First-principles data

Q: What does GW (G0W0@PBE) give for InAl2As3 (P3m1) (+1.6% uniaxial strain along [0001])?
A: The computed smallest direct gap is 1.182 eV.

As measured, CaSe (Fm-3m) has an electronic permittivity of 5.1 (rock-salt) and a refractive index of 2.274 (B1, at 589 nm).
Q: What does DFT-PBE give for rock-salt CaSe?
A: The mean electronic relative permittivity is 5.623, the long-wavelength refractive index (mean over directions) is 2.371 and the birefringence (extraordinary less ordinary index) is 0.000.